First-principles data

At the r²SCAN-D4/SMD//B3LYP-D4 level, the Si-N cleavage reaction in silicon nitride wet etching by aqueous H2F3⁻ (model cluster Si(NH2)(OH)2-NHSiH3) (with 3 extra explicit water molecules and 1 M etchant, via an associative route) (remark: this method missed its lab check) shows a Gibbs free energy of the product complex relative to the separated reactants at 25 °C of -85.5 kJ/mol. At the DFT (r2SCAN) level, In_Mg-doped MgZnO2 (Pmc2_1, 3.12% of Mg sites, 6.6×10^20 cm^-3) (ordered-alloy model without spin-orbit coupling, periodic arrangement of neutral dopant atoms, undoped bulk r2SCAN cell dimensions) (remark: not checked against measurements) shows a doping-induced valence band edge shift (aligned at the host cores) of -0.016 eV, an unfolded spectral weight of the valence band maximum of 97 %, an In contribution to the valence band maximum of 0.0 %, a host-core-aligned shift of the conduction band minimum (CBM) with doping of -0.179 eV, a conduction-band-edge spectral weight after doping of 94 % and a projection of the CBM state onto In of 8.5 %. At the r²SCAN+rVV10 level, the reaction O-SiH2(NEt2)* + H2O2 → O-SiH2(OOH)* + HNEt2 (co-reactant's ligand exchange; following O-H* + SiH2(NEt2)2 → O-SiH2(NEt2)* + HNEt2; the grafted Si is bonded to one O of the surface) on α-cristobalite SiO2(101) with 4.9 single silanols per nm² (1.63 nm² cell) (remark: other bonds change too) shows a position of the slab's highest filled level on the vacuum scale following the reaction and release of any volatile product of -7.50 eV, an E_LUMO of the reacted slab vs. vacuum (any gas-phase product removed) of -1.83 eV and a change in outward dipole moment per cell from the pre-reaction to the post-reaction surface (any gaseous product removed) of -0.51 e Å. According to r²SCAN+rVV10//rev-vdW-DF2, the sublimation 1/2 Al2(C6H14NO)2(tBu)4(s) → AlC14H32NO(g) (C6H14NO has SMILES CC(C)(C)NCC[O-]) (hypothetical P21/c molecular crystal with 2 formula units in the primitive cell, packing taken from the Ga analog) (remark: the same calculation in rev-vdW-DF2 missed its lab check on differences between like compounds) has an E_sub (no ZPE or thermal corrections) of 119.2 kJ/mol and a sublimation enthalpy at 298 K, estimated as the static lattice energy magnitude minus 2RT of 114.3 kJ/mol.